First-principles data

* an In vacancy with added 3 H near the interface of amorphous HfO2 on amorphous In2O3, 3.0 Å into the amorphous In2O3 from interface 1: HSE06 hybrid DFT (remark: one site in one model; a metastable level; the glass itself may hold the carrier; this method missed its lab check) +3/+2 trap level above the valence band edge of amorphous In2O3 0.68 eV, +1/0 trap level above the valence band edge of amorphous In2O3 0.72 eV